Computed values

1. Ge2NOP (Cc, no. 9), biaxially strained by +3.6% in the (001) plane: PET-OMat-S (machine-learned potential) mean atomic volume 18 Å³ per atom
2. Mo3NbSe8 (Pmm2, no. 25), under uniaxial strain of +1.5% in the [001] direction: PW91 density of electronic states g(E) within roughly 0.4 eV on either side of the Fermi level 0.269 states/eV per atom
3. TiNiAl2 (I4/mmm), +1.5% uniaxial strain along [001]: MACE-MPA-0 (machine-learned potential) strain-induced change in total energy 0.936 meV atom⁻¹, uniaxial tensile stress (negative in compression) 1.428 GPa
4. C3Ta2Ti (P-3m1, no. 164), under uniaxial strain of -3.6% in the [0001] direction: rev-vdW-DF2 density of electronic states g(E) within roughly 0.2 eV on either side of the Fermi level 0.317 states/eV per atom
5. Co3Mn3Pt2 (P4mm, no. 99), biaxially strained by -2% in the (001) plane: r²SCAN (remark: not the ground state; doubtful) strain-induced change in total energy 3.354 meV atom⁻¹
6. B4CoFeNi2 (Pmm2, no. 25): PET-OMat-S (machine-learned potential) min. optical phonon freq. at Γ (imag. as negative) 151.6 cm^-1
7. cubic BP, uniaxially strained by -1.5% along [111], zero transverse strain: GGA-PBEsol mean NN distance 1.936 Å, minimum first-shell distance around P 1.936 Å, d_max from P to its first coordination shell 1.952 Å
8. B4Co2Mo (Immm, no. 71): vdW-DF-cx density of electronic states g(E) within roughly 0.2 eV on either side of the Fermi level 0.270 states/eV per atom
9. Al3As2Ga5Sb6 (Pm, no. 6): PET-OMat-S+D3(BJ) (machine-learned potential) enthalpy of formation -0.1 eV per atom
10. C2N3Nb3Ta2 (Amm2, no. 38): PET-MAD-S 1.6 (machine-learned potential) (remark: without LO-TO splitting) highest optical phonon frequency at Γ 604 cm^-1
11. O4SbV (Cmmm, no. 65), cell parameters taken from SbNbO4: GGA-PBEsol mean NN distance 2.060 Å, ⟨d⟩ from the V site to its 6 NNs 2.046 Å
12. zincblende AlP, under uniaxial strain of -1.6% in the [110] direction: GGA-PBEsol (remark: without LO-TO splitting) highest optical phonon frequency at Γ 441 cm^-1; vs observed: unstrained AlP (zincblende, F-43m): zone-centre TO phonon 54.5 meV